Calculated properties

We ran r2SCAN on As1 Cu2 (1 0 0) [P4/nmm] (7.5 Å thick) and found that its avg. NN distance rNN is 2.406 Å, its film thickness t from the outermost nuclear positions is 6.120 Å and its smallest interatomic separation is 2.367 Å.
When Mn_Bi in a sheet of Bi1 Sb1 Se3 (25% Mn doping) is calculated with rSCAN, the net μ_spin per cell is 4 μB and the maximum local spin moment is 3.965 μB.